{"compound": "magnesium lanthanum lutetium oxide MgLaLuO4", "space_group": "No. 107", "system": "4.5 GPa", "method": "MACE-MPA-0 (machine-learned potential)", "average volume per atom [Å³ per atom]": 12.3}
{"compound": "niobium tungsten molybdenum sulfide NbWMo2S8", "space_group": "No. 156", "method": "GFN1-xTB (tight binding)", "remark": "without LO-TO splitting", "highest phonon wavenumber at q = 0 (without LO–TO splitting) [cm⁻¹]": 441}